First-principles data

Task: estimate the HSE06 on r2SCAN geometries result for an O atom (neighbours Ga at 1.86 Å (which has 4 O), Zn at 1.95 Å (4 O), In at 2.13 Å (6 O); 1.99 Å from the defect) at an O vacancy (charge +2; the missing O was bonded to 2 Ga and 1 Zn; nearest metals Ga at 2.1 Å, Zn at 2.2 Å, Ga at 2.6 Å, Zn at 3.0 Å and In at 3.2 Å) in am-InGaZnO₄ (remark: such values missed their lab check; a learned potential made the glass).
Answer: ¹⁷O quadrupolar coupling constant C_Q 6.35 MHz and asymmetry η_Q of the quadrupole coupling tensor 0.21

Q: What does r²SCAN give for an O atom (bonded to 3 Zn at 1.86 to 1.96 Å) in amorphous indium gallium zinc oxide with an atomic ratio of In:Ga:Zn = 3:1:2 (defect-free, melt-quenched sample 7) (remark: such values missed their lab check; a learned potential made the glass)?
A: The ¹⁷O quadrupolar coupling constant C_Q is 4.68 MHz and the asymmetry η_Q of the quadrupole coupling tensor is 0.67.

Q: What does HSE06 on r2SCAN geometries give for an O atom (bonded to 1 Ga and 2 Zn; 3.04 Å from the defect) at an O vacancy holding one H (charge -1; as H on metal; the missing O was bonded to 2 Ga and 1 Zn; nearest metals Zn at 1.2 Å, Ga at 1.8 Å, Ga at 2.2 Å, Zn at 3.1 Å and Zn at 3.6 Å) in amorphous In-Ga-Zn oxide (In:Ga:Zn = 1:3:2) (remark: such values missed their lab check; a learned potential made the glass; metals trap two of the electrons, and in HSE06 such forms are almost never as stable as charge +1; includes a lasting rearrangement of the glass)?
A: The ¹⁷O quadrupolar coupling constant C_Q is 4.34 MHz.